DFT results

DFT-PBEsol gives a Fe-for-Li substitution in lithium oxide [Fm-3m, #225] (1-in-32 replacement) a substitution energy of 4.64 eV.
DFT (LDA) gives a Mn-for-Fe substitution in FeRbS₂ [Immm, #71] (1-in-8 replacement) (remark: doubtful: it includes the strain energy of another functional's geometry) a substitution energy of -0.23 eV.
r2SCAN+SOC predicts that an In-for-Pt substitution (next to 3 Se and 3 Te) in Pt₅Se₆Te₄ [P-3m1, #164] (1-in-20 replacement) (remark: doubtful: it includes the strain energy of another functional's geometry) has a substitution energy of -0.05 eV.
DFT (LDA) gives a Mg-for-Cu substitution in CaCuLaSe₂Te [Cmcm, #63] (1-in-6 replacement) (remark: doubtful: it includes the strain energy of another functional's geometry) a substitution energy of -0.21 eV.
DFT-r2SCAN gives a P-for-Ge substitution in half-Heusler CoGeV (1-in-8 replacement) a substitution energy of -0.60 eV.
vdW-DF predicts that an Y-for-Sc substitution in AlIrSc₂ [Fm-3m, #225] (1-in-16 replacement) (remark: doubtful: it includes the strain energy of another functional's geometry) has a substitution energy of 0.44 eV.
r2SCAN+D3(BJ)-ATM gives a Ru-for-Si substitution in C₂N₄Si [Pn-3m, #224] (1-in-8 replacement) a substitution energy of 6.76 eV.
DFT (LDA) gives a Ge-for-O substitution (next to 1 Zr) in Ruddlesden-Popper Ba₂O₄Zr [I4/mmm, #139] (1-in-20 replacement) (remark: doubtful: it includes the strain energy of another functional's geometry) a substitution energy of 8.70 eV.
MS-PBEl gives an In-for-Mo substitution in C₄MoNbSi₂ [P3m1, #156] (1-in-4 replacement) (remark: doubtful: it includes the strain energy of another functional's geometry) a substitution energy of 0.62 eV.
DFT-PBEsol predicts that a Ba-for-La substitution in monoclinic lanthanum niobate (1-in-4 replacement) has a substitution energy of 4.49 eV.
DFT-HSE06 predicts that a Br-for-S substitution (site 1 of 3) in Ge₂S₃Sb₄Te₅ [Cm, #8] (1-in-9 replacement) (remark: doubtful: it includes the strain energy of another functional's geometry) has a substitution energy of 0.31 eV.
r2SCAN+SOC gives a Hg-for-Cu substitution (next to 4 As and 6 Cu) in As₂CaCu₄ [R-3m, #166] (1-in-16 replacement) (remark: doubtful: it includes the strain energy of another functional's geometry) a substitution energy of 1.16 eV.
DFT-PBEsol gives a Pd-for-Ag substitution in AgTi₂ [I4/mmm, #139] (1-in-9 replacement) a substitution energy of -1.02 eV.
r2SCAN+D3(BJ)-ATM predicts that a Cu-for-Pd substitution in Bi₂O₆PdSr [R3, #146] (1-in-4 replacement) (remark: doubtful: the cells may differ in a second way, such as a distortion that only some of them made, so their differences needn't come from the stated change) has a substitution energy of 0.17 eV.
TM predicts that a Ta-for-Sn substitution (site 1 of 2) in PtSe₈Sn₂Ti [P3m1, #156] (1-in-6 replacement) (remark: doubtful: it includes the strain energy of another functional's geometry) has a substitution energy of -0.73 eV.
SevenNet-l3i5 (machine-learned potential) gives a Mg-for-Al substitution in AlAsGa₂Sb₂ [Cm, #8] (1-in-6 replacement) a substitution energy of -0.18 eV.
DFT-r2SCAN predicts that Si substituting for Ga (next to 11 Co and 1 Ga) in Co13Ga3 [Amm2] (1 in 6) (remark: doubtful: it includes the strain energy of another functional's geometry) has a substitution energy of -0.39 eV.
vdW-DF-C09 predicts that a Nb-for-Hf substitution in HfN₅Ti₅ [C2/m, #12] (1-in-4 replacement) (remark: doubtful: it includes the strain energy of another functional's geometry) has a substitution energy of 1.23 eV.
DFT-PBEsol gives Nb substituting for Zr (11-fold site) in Hf2Zr7 [P-62m] (1 in 21) a substitution energy of 0.48 eV.
PET-OMat-S+D3(BJ) (machine-learned potential) gives a vanadium-for-Si substitution in CdI2-type silicon disulfide (1-in-9 replacement) a substitution energy of -0.01 eV.
DFT-r2SCAN predicts that I substituting for Cl in Cs2TaClBr5 [I4mm] (1 in 4) has a substitution energy of 1.06 eV.
DFT-PBEsol gives a Mg-for-Ti substitution in B11 AuTi [P4/nmm, #129] (1-in-16 replacement) a substitution energy of 0.82 eV.
r2SCAN+D3(BJ)+SOC predicts that a Sc-for-Ti substitution in Al₈Hf₃Ti [R3m, #160] (1-in-4 replacement) (remark: doubtful: it includes the strain energy of another functional's geometry) has a substitution energy of -0.39 eV.
DFT-r2SCAN gives Ge substituting for Si in YRe4Si2 [P42/mnm] (1 in 8) a substitution energy of 0.84 eV.